LiAu<sub>2</sub>Cl<sub>3</sub> in C222<sub>1</sub>, No. 20 by HSE06 -> calculated least direct gap 3.35 eV, density 5.14 g/cm³
Sc<sub>2</sub>CSe in R-3m, No. 166 by r2SCAN -> density 4.60 g/cm³, energy above competing phases 7 meV/atom, cohesive energy 5.93 eV/atom, states at Fermi level 0.05 per eV per atom
NaSr<sub>2</sub>IO<sub>6</sub> in P2<sub>1</sub>/c, No. 14 by r2SCAN -> volume 14 Å³/atom
NaFeSiF<sub>7</sub> in C2/m, No. 12 by r2SCAN -> volume 13 Å³/atom